Simulation summary

gas-phase reaction SnCl2(NH2)2 → SnCl2(NH2) + NH2 / PBE0-D3(BJ) (remark: not checked against measurements) / BDE_298: 285.9 kJ/mol / reaction entropy at 298 K and 1 bar: 161 J/(mol K)